Computed values

Co3Pt3Cu (Cm), +2.25% shear strain between [001] and [010]; HSE06 hybrid DFT (remark: doubtful: the run may have ended in a false, metastable or unconverged electronic or spin state); density of states within about 0.2 eV of the Fermi level 0.272 states/eV per atom; spin polarisation near the Fermi level -11.31 %; largest spin moment on one atom 2.239 μB
orthorhombic Y2NiPdGa intermetallic (Imm2); v2-sregTM; density of states within about 0.2 eV of the Fermi level 0.667 states/eV per atom
monoclinic SrHg2InBi intermetallic (C2/m), (010)-plane biaxial strain: +2%, cell clamped out of plane; HSE06 hybrid DFT (remark: doubtful); density of states within about 0.2 eV of the Fermi level 0.135 states/eV per atom
tetragonal CdMnSi (cadmium manganese silicide) (P4/nmm); MS2 (remark: not the ground state); density of states within about 0.2 eV of the Fermi level 0.609 states/eV per atom; spin polarisation near the Fermi level -6.35 %; largest spin moment on one atom 2.704 μB
orthorhombic AgCuCoSn intermetallic (Pmmm), +1.5% shear, axes [010] and [100]; PBEsol+SOC; density of states within about 0.2 eV of the Fermi level 0.643 states/eV per atom; mean Fermi velocity 3.629 10⁵ m/s; energy relative to the unstrained cell 0.931 meV/atom; shear stress 1.382 GPa
cubic ZrCu4Cd intermetallic (F-43m), constrained to the ZrCu4Zn lattice; r2SCAN meta-GGA; density of states within about 0.2 eV of the Fermi level 0.192 states/eV per atom; shear modulus (Hill average) 82.06 GPa; Young's modulus (Hill average) 213.9 GPa; elastic constant C11 269.0 GPa; elastic constant C12 138.0 GPa; elastic constant C44 95.39 GPa
Mn2FePdNi2 (P3m1); WC; density of states within about 0.2 eV of the Fermi level 0.958 states/eV per atom; spin polarisation near the Fermi level -45.36 %; largest spin moment on one atom 3.387 μB
Bi2PS (R-3m); N12 (remark: doubtful); density of states within about 0.2 eV of the Fermi level 0.364 states/eV per atom
cubic Rh7Sn intermetallic (Fm-3m); vdW-DF-cx; density of states within about 0.2 eV of the Fermi level 1.028 states/eV per atom
YbNiIn2 (Cmcm), -3% uniaxial strain along [010]; r2SCAN meta-GGA (remark: doubtful); density of states within about 0.2 eV of the Fermi level 2.180 states/eV per atom; energy relative to the unstrained cell 4.235 meV/atom
tetragonal PuOs2Sn2 intermetallic (I4/mmm); mBEEF; density of states within about 0.2 eV of the Fermi level 1.647 states/eV per atom; spin polarisation near the Fermi level 55.64 %; largest spin moment on one atom 5.449 μB
PbCdSe2 (P4/mmm), on the lattice of PbHgSe2; DFT (PBEsol); density of states within about 0.2 eV of the Fermi level 0.347 states/eV per atom
monoclinic VReSe4 (vanadium rhenium selenide) (Cm), P = 6 GPa; DFT-LDA; density of states within about 0.2 eV of the Fermi level 0.396 states/eV per atom
RbCuScF6 (P312), on the lattice of RbCuAlF6; rSCAN (remark: doubtful: the average over energy may be far from the value at the Fermi level itself, and can even change the other way); density of states within about 0.2 eV of the Fermi level 0.616 states/eV per atom
tetragonal CrPt4CoP (chromium platinum cobalt phosphide) (P4/mmm); r2SCAN+rVV10; density of states within about 0.2 eV of the Fermi level 0.613 states/eV per atom; spin polarisation near the Fermi level 55.78 %; largest spin moment on one atom 3.053 μB
InBi (P4/nmm), -1.2% biaxial strain in the (100) plane; DFT (PBEsol) (remark: doubtful); density of states within about 0.2 eV of the Fermi level 0.302 states/eV per atom; mean Fermi velocity 6.527 10⁵ m/s; energy relative to the unstrained cell 1.434 meV/atom